Calculated properties

Calculations on GaAl2As3 [Cm] with GGA-PBEsol yield an electron effective mass m* of 0.08 mₑ.
Calculations on a neutral aluminum vacancy defect (Vac_Al) in Ti6Al2N [Fm-3m] (36 atoms/cell) with TASK yield a mean density of states in a window of roughly ±0.4 eV centred on EF of 0.918 states/eV per atom.
Calculations on Mg2Hg2Pb3GeAs8 [C2] with GGA-PBEsol yield a ΔE_mix vs. I-4 MgHgPb2As4 and I-4 MgHgGe2As4 of 6.960 meV per atom.
Calculations on a neutral copper-on-aluminum antisite (Cu_Al) in BaCu2Al3 [P6/mmm] (36-atom supercell, referenced to the pure elements) with HSE06 hybrid DFT (remark: doubtful: it includes the strain energy of another functional's geometry) yield a ΔEf of 0.59 eV.